DFT (r2SCAN) predicts that interstitial C in Y4Si3 in I-43d has a C binding energy (one added atom) of -1.00 eV, a V(host + one C atom) − V(host) of 1.6 Å³ and a net spin moment change of the simulation cell after inserting one carbon atom of 0.00 μ_B. DFT (r2SCAN) gives interstitial C in HfGe in Pnma a C binding energy (one added atom) of -2.05 eV, a V(host + one C atom) − V(host) of 8.1 Å³ and a net spin moment change of the simulation cell after inserting one carbon atom of 0.00 μ_B. r2SCAN+rVV10 gives interstitial C in Ag2CuSbTe4 in I-42m a C binding energy (one added atom) of -3.54 eV, a V(host + one C atom) − V(host) of -6.3 Å³ and a net spin moment change of the simulation cell after inserting one carbon atom of 0.00 μ_B. DFT (r2SCAN) gives interstitial C in HfZr5C6 in C2/m a C binding energy (one added atom) of -3.29 eV, a V(host + one C atom) − V(host) of 11.6 Å³ and a net spin moment change of the simulation cell after inserting one carbon atom of 0.00 μ_B. DFT (r2SCAN) predicts that interstitial C in Co8Ga in I4/mmm has a C binding energy (one added atom) of -1.50 eV, a V(host + one C atom) − V(host) of 5.5 Å³ and a net spin moment change of the simulation cell after inserting one carbon atom of -1.56 μ_B. DFT (r2SCAN) gives interstitial C in ScPdPt6 in P4/mmm a C binding energy (one added atom) of -1.64 eV, a V(host + one C atom) − V(host) of 9.1 Å³ and a net spin moment change of the simulation cell after inserting one carbon atom of 0.00 μ_B. DFT (r2SCAN) gives interstitial C in Ti3P-type Ta3Si a C binding energy (one added atom) of -0.11 eV, a V(host + one C atom) − V(host) of 5.6 Å³ and a net spin moment change of the simulation cell after inserting one carbon atom of 0.00 μ_B. DFT (r2SCAN) gives interstitial C in GdGaO3 in Pnma a C binding energy (one added atom) of -6.58 eV, a V(host + one C atom) − V(host) of 15.1 Å³ and a net spin moment change of the simulation cell after inserting one carbon atom of 0.00 μ_B.